{"compound": "InAlSe2", "space_group": "C2/c", "system": "(100) surface, 12.0 Å film", "method": "r²SCAN+rVV10", "conduction band minimum below the vacuum level [eV]": 5.3}
{"compound": "HfZrS2Se2", "system": "sheet", "method": "HSE06", "conduction band minimum below the vacuum level [eV]": 4.9}
{"compound": "In3Al2PAs4", "space_group": "Imm2, No. 44", "system": "(100) surface plane, 4.1 Å thick film", "method": "r²SCAN", "conduction band minimum below the vacuum level [eV]": 3.5}
{"compound": "Sn2Se3", "space_group": "Pnma", "system": "(001) surface, 14.3 Å film", "method": "GGA-PBEsol", "conduction band minimum below the vacuum level [eV]": 4.8}
{"compound": "ZrS2", "system": "sheet", "method": "GAM", "conduction band minimum below the vacuum level [eV]": 5.2}
{"compound": "VOF", "space_group": "P41212", "system": "(001) surface, 12.1 Å film", "method": "r²SCAN", "conduction band minimum below the vacuum level [eV]": 3.6}
{"compound": "TlCdInBr6", "system": "(11-20) film, thickness of about 10 Å, with substitution of the outermost Br by Cl", "method": "HSE06", "conduction band minimum below the vacuum level [eV]": 3.8}
{"compound": "MgZnS2", "space_group": "I-42d", "system": "(110) surface, 7.8 Å film", "method": "HISS", "conduction band minimum below the vacuum level [eV]": 2.8}